Computed values

Boltzmann equation in r2SCAN+U predicts that Cu6CrO8 [Fm-3m] (remark: without scattering by spins) has a κ_L,max/κ_L,min at 300 K from the r²SCAN+U phonon BTE of 1.00, a r2SCAN+U BTE phonon thermal conductivity κ_ph in the direction of poorest heat conduction at 300 K of 11.91 W/m·K, a κ_l,avg (300 K, phonon BTE, r2SCAN+U) of 11.91 W/m·K and a r2SCAN+U direction-averaged lattice thermal conductivity κ_L for 20 nm grains at 300 K of 3.84 W/m·K. Boltzmann equation in r2SCAN+U predicts that Cu₃K₂Ge₅O₁₄ [P1̄] (remark: without scattering by spins) has a κ_L,max/κ_L,min at 300 K from the r²SCAN+U phonon BTE of 2.45, a r2SCAN+U BTE phonon thermal conductivity κ_ph in the direction of poorest heat conduction at 300 K of 1.28 W/m·K, a κ_l,avg (300 K, phonon BTE, r2SCAN+U) of 2.26 W/m·K and a r2SCAN+U direction-averaged lattice thermal conductivity κ_L for 20 nm grains at 300 K of 1.45 W/m·K. Experimentally, Mn3O4 (I41/amd) has a thermal conductivity of 7.23 W/(m K) (ceramic, 310.9 K, bulk density 4.21 g/cm3, not fully dense). Boltzmann equation in r2SCAN+U predicts that Mn₃O₄ [I4₁/amd] (remark: without scattering by spins) has a κ_L,max/κ_L,min at 300 K from the r²SCAN+U phonon BTE of 1.86, a r2SCAN+U BTE phonon thermal conductivity κ_ph in the direction of poorest heat conduction at 300 K of 8.44 W/m·K and a mean phonon thermal conductivity κ_ph at 300 K calculated using r2SCAN with a Hubbard U correction of 13.3 W/m·K. Boltzmann equation in r2SCAN+U gives Mg2VO3 [P-3m1] (remark: without scattering by spins) a κ_L,max/κ_L,min at 300 K from the r²SCAN+U phonon BTE of 1.36, a r2SCAN+U BTE phonon thermal conductivity κ_ph in the direction of poorest heat conduction at 300 K of 24.96 W/m·K, a κ_l,avg (300 K, phonon BTE, r2SCAN+U) of 31.02 W/m·K and a r2SCAN+U direction-averaged lattice thermal conductivity κ_L for 20 nm grains at 300 K of 12.2 W/m·K.